Task: estimate the PET-MAD-S 1.6 (machine-learned potential) result for SrPbAl4Te8 in P422.
Answer: atomic volume 33.1 Å³ per atom

Q: What does GW (G0W0 from PBE) give for ordered Sn0.5Ge0.5S in Pmn2_1 (+4.5% [001]/[010] shear strain)?
A: The calculated Eg (direct) is 1.429 eV.